When Pt4Rh6LiAu (I4/mmm) is calculated with MACE-MPA-0 (machine-learned potential), the average volume per atom is 14.9 Å³ per atom.
We ran HSEsol on Al3NP2 (P63mc) (at 5 GPa) and found that its calculated band gap is 0.90 eV.
We ran r2SCAN on RhCu2 (Fd-3m) and found that its heat of formation is 0.11 eV atom⁻¹.
When L12 Ni3Ge (Pm-3m) (-0.8% uniaxial strain along [111]) is calculated with LDA, the lowest q = 0 optical phonon frequency ν_opt (minus sign if imaginary) is 173.6 cm^-1.
We ran r2SCAN+rVV10 on WMoS4 (P-6m2) (-2% uniaxial strain along [11-20]) and found that its energy relative to the unstrained structure is 5.545 meV/atom and its σ (uniaxial, tension positive) is -4.952 GPa.
When Pb2SnSe2Te (P3m1) is calculated with r2SCAN, the average volume per atom is 30.6 Å³ per atom.
When Au2CuPS4 (I-4) is calculated with LDA, the calculated lowest direct band-gap energy E_dir is 0.628 eV.
When SnGe4C (I-4m2) (under an applied pressure of 3 GPa) is calculated with LDA, the average volume per atom is 18.9 Å³ per atom.